Calculations on ScZr2TiN4 (P2/m) with r²SCAN yield a plasma frequency of 6.21 eV, a rms Fermi velocity of 7.10 ×10⁵ m/s, a resistivity times mean free path of 9.62 ×10⁻¹⁶ Ω m², a lowest plasma frequency of 5.92 eV, a highest plasma frequency of 6.43 eV and a resistivity times mean free path along best axis of 9.11 ×10⁻¹⁶ Ω m².

With r²SCAN, we obtain for PdZn$_5$Zr$_6$ (Immm, no. 71) a plasma frequency of 1.89 eV, a rms Fermi velocity of 2.10 ×10⁵ m/s, a resistivity times mean free path of 31.7 ×10⁻¹⁶ Ω m², a lowest plasma frequency of 1.42 eV, a highest plasma frequency of 2.24 eV and a resistivity times mean free path along best axis of 23.3 ×10⁻¹⁶ Ω m².

Calculations on buckhornite (AuBiPb$_2$S$_3$Te$_2$) with r²SCAN+rVV10 yield a plasma frequency of 2.23 eV, a rms Fermi velocity of 8.46 ×10⁵ m/s, a resistivity times mean free path of 86.3 ×10⁻¹⁶ Ω m², a lowest plasma frequency of 0.13 eV, a highest plasma frequency of 2.93 eV and a resistivity times mean free path along best axis of 51.2 ×10⁻¹⁶ Ω m².

With r²SCAN, we obtain for InMgScZr (Pmmm, no. 47) a plasma frequency of 3.56 eV, a rms Fermi velocity of 4.83 ×10⁵ m/s, a resistivity times mean free path of 19.5 ×10⁻¹⁶ Ω m², a lowest plasma frequency of 1.98 eV, a highest plasma frequency of 4.30 eV and a resistivity times mean free path along best axis of 13.5 ×10⁻¹⁶ Ω m².

With r²SCAN, we obtain for CuHoPb (P6$_3$mc, no. 186) a plasma frequency of 2.08 eV, a rms Fermi velocity of 5.54 ×10⁵ m/s, a resistivity times mean free path of 70.3 ×10⁻¹⁶ Ω m², a lowest plasma frequency of 1.40 eV, a highest plasma frequency of 2.34 eV and a resistivity times mean free path along best axis of 57.4 ×10⁻¹⁶ Ω m².

Calculations on YZnAl (Ima2) with r²SCAN yield a plasma frequency of 3.47 eV, a rms Fermi velocity of 4.63 ×10⁵ m/s, a resistivity times mean free path of 19.9 ×10⁻¹⁶ Ω m², a lowest plasma frequency of 3.17 eV, a highest plasma frequency of 3.84 eV and a resistivity times mean free path along best axis of 16.9 ×10⁻¹⁶ Ω m².

With r²SCAN, we obtain for BaMg$_4$Pd (Pmma, no. 51) a plasma frequency of 4.04 eV, a rms Fermi velocity of 5.53 ×10⁵ m/s, a resistivity times mean free path of 17.9 ×10⁻¹⁶ Ω m², a lowest plasma frequency of 2.95 eV, a highest plasma frequency of 4.49 eV and a resistivity times mean free path along best axis of 15.0 ×10⁻¹⁶ Ω m².

Calculations on Po$_6$Rb$_2$U$_3$ (C2/m, no. 12) with r²SCAN+rVV10 yield a plasma frequency of 1.58 eV, a rms Fermi velocity of 3.08 ×10⁵ m/s, a resistivity times mean free path of 65.4 ×10⁻¹⁶ Ω m², a lowest plasma frequency of 0.07 eV, a highest plasma frequency of 2.09 eV and a resistivity times mean free path along best axis of 39.6 ×10⁻¹⁶ Ω m².